Computed values

ωB97M-V//ωB97X-D3(BJ) predicts that the pre-reaction complex of the gas-phase ligand exchange Al(C2H5)2Cl + Zn(C2H5)2 → Al(C2H5)3 + Zn(C2H5)Cl (singlet) (remark: not checked against measurements) has an enthalpy at 298 K relative to the separated reactants of -54.2 kJ/mol. r2SCAN-D4//ωB97X-D3(BJ) predicts that the reactant complex of the gas-phase protolysis RuCl4 + N2H4 → Ru(NH2NH)Cl3 + HCl (singlet) (remark: not checked against measurements; a ground state's spin is unsure) has an enthalpy at 298 K relative to the separated reactants of -128.9 kJ/mol. PW6B95-D3(BJ)//ωB97X-D3(BJ) gives an intermediate of the gas-phase ligand exchange Al(CH3)2Cl + Al(N(CH3)2)3 → Al(N(CH3)2)(CH3)Cl + Al(N(CH3)2)2(CH3) (singlet, with both the old and the new bonds) (remark: not checked against measurements) an enthalpy at 298 K relative to the separated reactants of -148.8 kJ/mol. r2SCAN-D4//ωB97X-D3(BJ) gives the reactant complex of the gas-phase ligand exchange InF3 + SiCl(CH3)3 → InClF2 + SiF(CH3)3 (singlet) (remark: not checked against measurements) an enthalpy at 298 K relative to the separated reactants of -84.4 kJ/mol. PBE0-D3(BJ)//ωB97X-D3(BJ) predicts that the pre-reaction complex of the gas-phase ligand exchange CuI + SiCl4 → CuCl + SiCl3I (singlet) (remark: not checked against measurements) has an enthalpy at 298 K relative to the separated reactants of -67.3 kJ/mol. ωB97M-V//ωB97X-D3(BJ) predicts that the VCl4·CH3CH(CH3)OH adduct preceding gas-phase protolysis to V(CH3CH(CH3)O)Cl3 and HCl (doublet) (remark: not checked against measurements) has an enthalpy at 298 K relative to the separated reactants of -53.9 kJ/mol. ωB97M-V//ωB97X-D3(BJ) gives the product complex of the gas-phase ligand exchange RhF6 + In(CH3)3 → Rh(CH3)F5 + In(CH3)2F (quartet) (remark: not checked against measurements) an enthalpy at 298 K relative to the separated reactants of -519.6 kJ/mol. r2SCAN-D4//ωB97X-D3(BJ) predicts that the product complex (PC) for the ligand exchange SiBr3CH3(g) + Al(CH3)3(g) → SiBr2(CH3)2(g) + Al(CH3)2Br(g) (singlet) (remark: not checked against measurements) has an enthalpy at 298 K relative to the separated reactants of -137.3 kJ/mol. PW6B95-D3(BJ)//ωB97X-D3(BJ) gives the reactant-side complex (gas-phase oxidative addition, MoI4 + CH3OH → MoH(CH3O)I4) (triplet) (remark: not checked against measurements) an enthalpy at 298 K relative to the separated reactants of -55.0 kJ/mol. r2SCAN-D4//ωB97X-D3(BJ) gives the reactant complex of the gas-phase oxidative addition Ru(Me-amd)2(CO) + Si2H6 → Ru(Me-amd)2(SiH3)2(CO) (singlet; Me-amd: N,N'-dimethylacetamidinate) (remark: not checked against measurements) an enthalpy at 298 K relative to the separated reactants of -111.4 kJ/mol. PW6B95-D3(BJ)//ωB97X-D3(BJ) gives the product complex of the gas-phase abstraction Ta(CH3O)5 + O → Ta(CH3O)4(HCHO) + OH (triplet) (remark: not checked against measurements) an enthalpy at 298 K relative to the separated reactants of -152.4 kJ/mol. r2SCAN-D4//ωB97X-D3(BJ) gives the pre-reaction complex of the gas-phase ligand exchange NbHF4 + AlH3 → NbH2F3 + AlH2F (singlet) (remark: not checked against measurements) an enthalpy at 298 K relative to the separated reactants of -109.2 kJ/mol.